First-principles data

| Crystal | Case | Functional | Shortest bond length from Ti to the ligand's carboxyl O [Å] | Longest bond length from Ti to the ligand's carboxyl O [Å] | Shortest bond length from Ti to hydroxide [Å] | Longest bond length from Ti to hydroxide [Å] | Bond length from Ti to water [Å] |
|---|---|---|---|---|---|---|---|
| [Ti(C3H2O4)(OH)3(H2O)]- (solvent: water) | distorted octahedral, singlet, ligand bound by 2 carboxyl O; ligand, in any protonation state: malonate | B3LYP-D4/C-PCM with no outer waters | 2.036 | 2.057 | 1.846 | 1.860 | 2.312 |